InMg₂N₄Ta (I4̄2m, tetragonal) by DFT (r2SCAN) (remark: without LO-TO splitting) => highest Γ-point phonon frequency 817 cm⁻¹
Ti6C3N2 (C2/m) by DFT (r2SCAN) (remark: without LO-TO splitting) => highest Γ-point phonon frequency 742 cm⁻¹
GdYV2O8 (I-4m2) by DFT (r2SCAN) (remark: without LO-TO splitting) => highest Γ-point phonon frequency 910 cm⁻¹
ordered Mg₀.₅Zn₀.₅Te (Cm, monoclinic) by r2SCAN+rVV10 (remark: without LO-TO splitting) => highest Γ-point phonon frequency 280 cm⁻¹
CuK₆O₈Si₂ (P1̄, triclinic) by DFT (r2SCAN) (remark: without LO-TO splitting) => highest Γ-point phonon frequency 942 cm⁻¹
Cu2MnGaSe4 (I-42m) by DFT (r2SCAN) (remark: without LO-TO splitting) => highest Γ-point phonon frequency 239 cm⁻¹
FORh (Pmmn, orthorhombic) by r2SCAN+rVV10 (remark: without LO-TO splitting) => highest Γ-point phonon frequency 613 cm⁻¹
BaHgSe₂ (Pmc2₁, orthorhombic) by r2SCAN+rVV10 (remark: without LO-TO splitting) => highest Γ-point phonon frequency 240 cm⁻¹